amorphous In-Ga-Zn oxide (In:Ga:Zn = 2:3:1), In atom (bonded to 6 O at 2.04 to 2.38 Å), defect-free, quenched sample 7 by HSE06 on r²SCAN geometries (remark: such values missed their lab check, which had only other elements; a learned potential made the glass) -> ¹¹⁵In quadrupolar coupling constant C_Q -108 MHz
non-crystalline In–Ga–Zn oxide with [In]:[Ga]:[Zn] = 3:1:1, In atom (bonded to 6 O; 2.88 Å from the defect) at interstitial H (charge -1; as H on metal; nearest metals In at 1.7 Å, Ga at 2.4 Å, Ga at 2.9 Å, In at 2.9 Å and In at 3.2 Å) by r²SCAN (remark: such values missed their lab check, which had only other elements; a learned potential made the glass; usually not the lowest form at this charge) -> ¹¹⁵In quadrupolar coupling constant C_Q 276 MHz, quadrupolar asymmetry parameter ηQ 0.15
non-crystalline In–Ga–Zn oxide with [In]:[Ga]:[Zn] = 1:2:1, In atom (bonded to 5 O; 2.97 Å from the defect) at interstitial H (charge +1; as a hydroxyl; nearest metals Ga at 2.5 Å, In at 2.7 Å, In at 3.0 Å, Zn at 3.0 Å and Ga at 3.1 Å) by r²SCAN (remark: such values missed their lab check, which had only other elements; a learned potential made the glass) -> ¹¹⁵In quadrupolar coupling constant C_Q -291 MHz, quadrupolar asymmetry parameter ηQ 0.88
non-crystalline In2O3, In atom (bonded to 6 O; 2.50 Å from the defect) at interstitial H (charge +1; as a hydroxyl; nearest metals In at 2.4 Å, In at 2.4 Å, In at 2.5 Å, In at 2.7 Å and In at 3.5 Å) by LAK on r²SCAN geometries (remark: such values missed their lab check, which had only other elements; a learned potential made the glass; the structure isn't a minimum in HSE06) -> ¹¹⁵In quadrupolar coupling constant C_Q 94 MHz